{"formula": "4H-carborundum", "case": "(B_Si–C_Si) defect complex, 4H polytype, charge 0, spin 1/2, on the quasi-cubic site of Si and the quasi-cubic site of Si, about C1 symmetry, nucleus: C with 4 C at 1.57 to 1.67 Å, part of the defect, 1.57 Å from the atom with the most spin", "xc": "DFT-HSE06", "¹³C isotropic hyperfine parameter a_iso [MHz]": -23.9, "b(¹³C) (where A∥ = a + 2b) [MHz]": 0.65, "∫(ρ↑ − ρ↓) dV over the atom's Voronoi cell [electrons]": -0.009, "PAW-sphere s spin population of the atom [electrons]": -0.004, "net p-electron spin within the atom's projector augmented-wave sphere [electrons]": -0.015}